compound & case & functional & remark & result \\
\hline
unsupported 3-cation-layer (111) slab cleaved from ferroelectric o-ZrO$_2$ (Pca21) & polar along c, each face carrying 4 × 2 F in place of 4 O per 46 Å² & r2SCAN+rVV10 & not checked against measurements; includes the effect of the field from its faces' net charge; it may have no barrier to the lower form; only metastable & excess energy per surface area (mean of both faces, relative to the crystal and free HF and H2O at 0 K) -0.979 J/m²; energy relative to the bulk monoclinic (P21/c) phase and free HF and H2O at 0 K -431.5 meV per cation; energy change from the bare film (per O replaced by 2 F, taking up HF and giving off H2O, negative if favorable) -1.786 eV; energy above the lowest structure found for this film 38 meV per cation \\
unsupported 6-cation-layer (001) slab cleaved from ferroelectric o-HfO$_2$ (Pca21) & polar c axis, 1 O replaced by NH per 26 Å² cell on each surface, faces labeled by the as-cut polarization & LDA on r2SCAN+rVV10 geometries & not checked against measurements; the film left that phase as it relaxed, and what it became depends on the search & excess energy per surface area (mean of both faces, relative to the crystal and free NH3 and H2O at 0 K) 2.465 J/m²; energy relative to the bulk monoclinic (P21/c) phase and free NH3 and H2O at 0 K 720.4 meV per cation \\
free-standing (112) slab of tetragonal (P42/nmc) Hf$_{0.5}$Zr$_{0.5}$O$_2$ with 5 cation layers & 3.6 x 3.6 x 5.2 Å reference cell for hkl, interleaved Hf and Zr planes, uncovered surfaces & r2SCAN on r2SCAN+rVV10 geometries & not checked against measurements; the film left that phase as it relaxed, and what it became depends on the search & excess energy per surface area (mean of both faces, relative to the crystal) 1.640 J/m²; energy relative to the bulk monoclinic (P21/c) phase 864.6 meV per cation; magnitude of the difference between its faces' vacuum levels 0.00 eV \\